At the a mean-field microkinetic model on RPBE//rev-vdW-DF2 (worse than guessing on published processes) level, thermal ALD of Mo on Mo(110) from MoOF4, then (CH3)3CNH2 (doses: 10 Pa for 2 s then 100 Pa for 10 s, with 5 s purges) (remark: this model missed its lab check; saturation is unsure, as dense layers rebuild the surface; no growth of Mo; that may be false, as this functional puts deposition too far uphill) shows a net Mo growth per cycle (100 °C) of 0.00 atoms/nm², a net Mo growth per cycle (200 °C) of 0.00 atoms/nm² and a net Mo growth per cycle (300 °C) of 0.00 atoms/nm².
At the a mean-field microkinetic model on optB88-vdW//rev-vdW-DF2 (worse than guessing on published processes) level, thermal ALD of Mo3Si on Si-terminated Mo3Si(110) from Mo(N(CH3)2)4, then SiH2Cl2 (doses: 10 Pa for 2 s then 100 Pa for 10 s, with 5 s purges) (remark: this model missed its lab check; growth from the precursor alone may be false; the model has no sink for the precursor's carbon, so any that stays limits growth; some by-products' volatility is assumed; saturation is unsure, as dense layers rebuild the surface; unlimited, CVD-like growth from an endless supply of gas, off the film's composition, with solid C favoured; the precursor alone deposits more if its residues can form a compound; not yet steady) shows a net Mo growth per cycle (100 °C) of 0.23 atoms/nm² and a net Si growth per cycle (100 °C) of 0.45 atoms/nm².
At the a mean-field microkinetic model on optB88-vdW//rev-vdW-DF2 (worse than guessing on published processes) level, thermal ALD of MoSi2 on Si-terminated tetragonal MoSi2(112) from Mo(N(CH3)2)4, then Si3H8 (doses: 10 Pa for 2 s then 100 Pa for 10 s, with 5 s purges) (remark: this model missed its lab check; growth from the precursor alone may be false; the model has no sink for the precursor's carbon, so any that stays limits growth; saturation is unsure, as dense layers rebuild the surface; unlimited, CVD-like growth from an endless supply of gas, with solid Si3N4 favoured) shows a net Mo growth per cycle (200 °C) of 2.2 atoms/nm², a net Si growth per cycle (200 °C) of 4.3 atoms/nm², a net Mo growth per cycle (300 °C) of 76 atoms/nm² and a net Si growth per cycle (300 °C) of 150 atoms/nm².